Calculated properties

formula  symmetry  system  functional  remark  result
CoPd2Zn  P4mm  -  AM05+SOC  -  calculated band gap 0.00 eV
helium (He)  Fm-3m, no. 225  at 4 GPa  HSE06+D3  -  mean electron mass 0.84 m_e
LuGaSn2  P4/nmm, no. 129  -  HISS  -  bulk modulus 66 GPa
Fe2Ga2Te5  P-3m1, no. 164  -  rVV10  not the ground state  energy of formation 0.00 eV/atom